DFT results

When ordered W₀.₅Mo₀.₅O₃ (P4mm, no. 99) is calculated with DFT-r2SCAN (remark: doubtful: it includes the strain energy of another functional's geometry), the formation energy from the elements is -2.18 eV per atom.